Simulation summary

Ag2HgZrS2TeSe in P1, #1; LDA; direction-averaged hole mass m_h (harmonic mean) 0.704 m_0
Cd4S2SeTe in Cm, #8; MGGAC; direction-averaged hole mass m_h (harmonic mean) 0.457 m_0
La3AlO in Pm-3m, #221, on the lattice of La3SnO; PBEsol (remark: doubtful); density of electronic states g(E) within roughly 0.2 eV on either side of the Fermi level 0.630 states/eV per atom
AgGaSnSe4 in I-4, #82; r2SCAN; lowest optical-branch frequency at the BZ center (negative for an imaginary mode) 45.35 1/cm; mean clamped-ion dielectric constant 7.470; n_∞ (orientational average) 2.733